Computed values

We ran HSE06 hybrid DFT on YHfTaO6 (space group P21/c) and found that its ΔH<sub>f</sub> is -3.45 eV atom⁻¹. We ran r²SCAN+rVV10 on Pb<sub>2</sub>CrS<sub>2</sub>Br<sub>2</sub> (space group I4/mmm, no. 139) and found that its largest principal effective mass of holes is 6.01 m_e, its energy separation between the highest and second-highest valence bands at the VBM k-point is 0.82 eV, its minimum interband spacing to the next-higher band over near-edge electron states is 0.36 eV and its smallest energy separation to the next band among states near the valence band maximum is 0.73 eV. We ran r²SCAN+rVV10 on RbCuO (space group Cmcm, no. 63) and found that its lowest optical phonon frequency at Γ is 49 1/cm and its highest phonon frequency at Γ with the non-analytical term correction is 662 1/cm. When HfTaNb<sub>4</sub> (space group P-3m1, no. 164) is calculated with DFT (PBEsol), the ω<sub>ln</sub> is 12.6 meV, the clean-limit London penetration depth is 55 nm, the intrinsic coherence length ξ<sub>0</sub> is 13 nm, the superconducting gap anisotropy on the Fermi surface is 21 % and the λ⟨ω²⟩ is 307 meV². We ran r²SCAN+U on CoAuO<sub>2</sub> (space group P6<sub>3</sub>/mmc, no. 194) and found that its total magnetic moment per atom is 0.00 μ_B/atom. When ScHCl (space group R-3m) is calculated with r2SCAN meta-GGA, the width of the hyperbolic energy window is 0.18 eV, the CIELAB chroma C*<sub>ab</sub> is 16, the CIE 1976 lightness (L*) is 63, the a* (CIE 1976 L*a*b*) is 9, the colour coordinate b* is -13 and the integrated solar absorptance A<sub>sol</sub> of an optically flat surface is 67 %. When BaSrCu<sub>2</sub> (space group P-6m2, no. 187) is calculated with r²SCAN+rVV10, the theoretical E<sub>g</sub> is 0.00 eV. When Rb<sub>2</sub>AgMnCl<sub>6</sub> (space group Fm-3m, no. 225) is calculated with r²SCAN+U+rVV10, the largest atom-resolved magnetic moment is 4.14 μ_B, the μ<sub>0M</sub> is 0.18 T, the Fermi-level spin polarization magnitude is 100 % and the energy advantage of parallel spin alignment over the best alternative arrangement is 91 meV per magnetic atom. We ran PBEsol, Reuss's bound at 300 K on Ba2Bi3 (space group Immm) and found that its PBEsol-calculated K<sub>Reuss</sub> at 300 K is 33.8 GPa. When LiIn<sub>2</sub>PS<sub>2</sub> (space group I-4m2, no. 119) (start: r²SCAN) is calculated with derived from G₀W₀@r²SCAN, the theoretical absolute offset of the G₀W₀ energy gap E<sub>g</sub> from 2.3 eV is 0.18 eV. We ran r²SCAN+rVV10, from the Fermi surface on Ca<sub>4</sub>Tl<sub>3</sub>F<sub>2</sub> (space group I4/mmm, no. 139) and found that its ⟨ω<sub>p</sub>⟩ is 4.83 eV. When Nd<sub>2</sub>BiN (space group P4/nmm, no. 129) is calculated with DFT (PBEsol), the PBEsol (∂P/∂T)_V at 300 K is 1.84 MPa/K. We ran r2SCAN meta-GGA on Ca4Al4Si4H3 (space group P3m1) and found that its volume is 18.4 A^3/atom. When CaTiSiO5 (space group C2/c) is calculated with r2SCAN meta-GGA, the density is 3.54 g/cc, the energy relative to competing phases is -28 meV/atom and the cohesive energy per atom is 6.53 eV atom⁻¹. Experimentally, CaTiSiO5 (C2/c) has a density of 3.5 g/cm³ (titanite). We ran r²SCAN+rVV10 on RbAgHgS<sub>2</sub> (space group Cmme, no. 67) and found that its density is 5.79 g/cc, its energy relative to competing phases is 47 meV/atom and its cohesive energy per atom is 2.76 eV atom⁻¹. We ran HSE06 hybrid DFT on HgScSI (space group Pmmn, no. 59) and found that its theoretical E<sub>g</sub> is 0.00 eV. When Li<sub>9</sub>Hg (space group R-3m, no. 166) is calculated with r2SCAN meta-GGA, the integrated solar absorptance A<sub>sol</sub> of an optically flat surface is 10 %, the −ε<sub>1</sub>/ε<sub>2</sub> at 555 nm is 6.47, the reflectance at 555 nm is 91 %, the light transmittance τ<sub>v</sub> of a layer of thickness 10 nm under daylight illumination is 65 %, the absolute reflectance anisotropy between polarizations at 555 nm is 2 points and the plasma frequency anisotropy ω<sub>p</sub>,mid/ω<sub>p</sub>,max along the principal axes is 1. We ran DFT (PBE) on ZnSnTeO<sub>6</sub> (space group P312, no. 149) and found that its density is 6.14 g/cc, its energy relative to competing phases is 46 meV/atom and its cohesive energy per atom is 4.02 eV atom⁻¹. We ran r²SCAN+rVV10 on AgI<sub>2</sub> (space group P2<sub>1</sub>/c, no. 14) and found that its density is 5.36 g/cc and its cohesive energy per atom is 2.16 eV atom⁻¹. We ran r2SCAN meta-GGA on CdSi(PO<sub>4</sub>)<sub>2</sub> (space group C2/m, no. 12) and found that its total magnetic moment per atom is 0.00 μ_B/atom. When TiRe2 (space group I4/mmm) is calculated with r2SCAN meta-GGA, the density is 15.63 g/cc, the energy relative to competing phases is 11 meV/atom, the cohesive energy per atom is 6.98 eV atom⁻¹ and the electronic DOS g(E<sub>F</sub>) is 0.51 per eV per atom. When CsAuP (space group C2/m, no. 12) is calculated with HSE06 with spin-orbit coupling, the E<sub>g</sub>,dir − E<sub>g</sub> (HSE06+SOC) is 0.53 eV and the HSE06 energy gap without minus with spin-orbit interaction is 0.02 eV. When KSrAs (space group P4/nmm) is calculated with r²SCAN+rVV10, the ΔH<sub>f</sub> is -0.92 eV atom⁻¹. When LiCaGa<sub>3</sub> (space group R-3m, no. 166) is calculated with r2SCAN meta-GGA, the room-temperature resistivity is 59.1 micro-ohm cm.